Computed values

r²SCAN+U+rVV10 run on Ag1 Br4 Fe1 Tl1 in I-4 finished: band centre from the valence band top (filled shells, Fe 3d) = -4.24 eV, electrons per atom (filled shells, Br 4p) = 5.5, band centre from the valence band top (filled shells, Br 4p) = -2.33 eV
r²SCAN+rVV10 run on Cu1 Hg1 S2 Tl1 in P2/c finished: band centre from the valence band top (filled shells, Hg 5d) = -7.34 eV, electrons per atom (filled shells, S 3p) = 4.8, band centre from the valence band top (filled shells, S 3p) = -3.29 eV
r²SCAN+rVV10 run on Rb3Sr2UTe6 in C2/m finished: band centre from the valence band top (filled shells, Te 5s) = -9.41 eV, electrons per atom (filled shells, Te 5p) = 4.9, band centre from the valence band top (filled shells, Te 5p) = -1.00 eV
r²SCAN+rVV10 run on Ba1 Bi2 La1 Se6 in P2_1/c finished: band centre from the valence band top (filled shells, Bi 6s) = -10.77 eV, electrons per atom (filled shells, Bi 6p) = 2.3, electrons per atom (filled shells, Se 4p) = 4.7, band centre from the valence band top (filled shells, Se 4p) = -2.65 eV
r²SCAN+rVV10 run on CsTlAgI3 in P21/m finished: band centre from the valence band top (filled shells, Ag 4d) = -3.19 eV, electrons per atom (filled shells, I 5p) = 5.5, band centre from the valence band top (filled shells, I 5p) = -1.65 eV
r²SCAN+rVV10 run on Cl4 Ga1 Sb2 Te2 in P-1 finished: band centre from the valence band top (filled shells, Cl 3p) = -3.49 eV
r²SCAN+rVV10 run on Bi2 Se1 Te2 in P2_1/m finished: band centre from the valence band top (filled shells, Te 5p) = -2.02 eV, electrons per atom (filled shells, Se 4p) = 4.4, band centre from the valence band top (filled shells, Se 4p) = -2.46 eV
r²SCAN+rVV10 run on C8H5NiS3Se2 in P2_1 finished: band centre from the valence band top (filled shells, Se 4p) = -3.22 eV, electrons per atom (filled shells, S 3p) = 4.0, band centre from the valence band top (filled shells, S 3p) = -4.15 eV